Simulation summary

Task: estimate the HSE06 hybrid DFT result for SO3 (space group P21/c).
Answer: calculated widest gap near the Fermi level 7.493 eV and calculated gap between filled and empty levels 7.493 eV

Q: What does GGA-PBEsol give for the Co_Ti defect (11-fold site) in omega-phase titanium (sublattice concentration 1/36)?
A: The substitution energy is -0.05 eV.

Q: What does HSE06 hybrid DFT give for NiPdSi (space group P-62m, hexagonal)?
A: The formation energy is -0.62 eV/atom.

Q: What does GGA-PBEsol give for In4GaAs4Sb (space group Cm, monoclinic)?
A: The elastic Debye temperature is 239.8 K.

Task: estimate the r2SCAN meta-GGA result for the neutral V_Hf defect in Hf4Zr2CN5 (space group C2/m, monoclinic) (36-atom simulation cell).
Answer: mean outward shift of the defect site's first shell of neighbours 0.111 Å and largest shift of a host atom 0.135 Å

Q: What does r2SCAN meta-GGA give for the neutral V_Mn defect (site 3 of 4) in Nb3WMn8 (space group P3m1, trigonal) (vs. pure elements, 36 atoms/cell)?
A: The formation energy is 1.94 eV.

Task: estimate the HSE06 hybrid DFT result for the (100) surface of RuRh2Pt (space group I-4m2, tetragonal) (film 7.6 angstroms in thickness).
Answer: density of states within about 0.2 eV of the Fermi level 1.108 states/eV per atom

Task: estimate the r2SCAN meta-GGA result for InAlTe2 (space group R3m, rhombohedral).
Answer: lattice constant a 4.107 Å, lattice constant c 23.59 Å, density 5.741 g/cm³, mean distance to the nearest neighbour 2.950 Å and shortest distance between two atoms 2.811 Å